Simulation summary

Formula  Symmetry  Case  Functional  Remark  Substitution energy [eV]
CaRuPd2Ga4  #166  Sr substitutional on Ca, 1 in 4  SevenNet-0 (machine-learned potential)  -  0.11
HfTi3C2Se2  #156  B substitutional on C (next to 3 Hf and 3 Ti), 1 in 8  HSE06  doubtful: it includes the strain energy of another functional's geometry  0.54
L12 PtNi3  -  Mg substitutional on Pt, 1 in 8  OFR2  doubtful: it includes the strain energy of another functional's geometry  0.06
ZrRuI6  #157  Y substitutional on Zr, 1 in 6  rVV10  -  -0.80
YSc2N3  Pmmn  Hf substituting for Sc (site 1 of 2), 1 in 8  PET-OMAD-S+D3(BJ) (machine-learned potential)  -  -0.60
Y2AgCu4Ga3  C222  Si substituting for Ga (4-fold site), 1 in 9  PET-OMat-S (machine-learned potential)  -  0.04
ZnGePAs  #24  Si substitutional on Ge, 1 in 8  HSE06  doubtful: it includes the strain energy of another functional's geometry  -0.29
Ti2CuH2  #139  Au substitutional on Cu, 1 in 5  r²SCAN  -  -0.53
Ca2TiRh4As3  P-4m2  Sb substituting for As (4-fold site), 1 in 9  r²SCAN+rVV10  -  0.39
SnPt2SSe5  #156  P substitutional on S, 1 in 4  r²SCAN+D3(BJ)  -  0.75
AgNCO  #11  Br substitutional on C, 1 in 8  r²SCAN  doubtful: it includes the strain energy of another functional's geometry  4.90
In4Ga3As7  Cm  Pb substituting for In (site 3 of 4), 1 in 12  r²SCAN  doubtful  1.29
YInSe3  #156  Sb substitutional on Se (next to 1 In), 1 in 27  MACE-MPA-0+D3(BJ) (machine-learned potential)  -  2.23
Sr2Ag3ZnAl4  C222  Cd substituting for Ag (4-fold site), 1 in 9  r²SCAN+SOC  doubtful: it includes the strain energy of another functional's geometry  0.06
YTaGe  #129  Ga substitutional on Ge, 1 in 8  PET-MAD-S 1.6 (machine-learned potential)  -  0.64
Cr3Si-type Mo3Al  -  Nb substitutional on Al, 1 in 8  optB88-vdW  doubtful: it includes the strain energy of another functional's geometry  1.52